Calculated properties

Calculations on Ta2Ag9Ni in I4/mmm (I4/mmm order with 67% unlike pairs) with r2SCAN+rVV10 yield a net moment of 0.22 μB/atom. With DFT-LDA, we obtain for rhombohedral Bi3Se4 in R-3m a density of states within about 0.2 eV of the Fermi level of 0.385 states/eV per atom.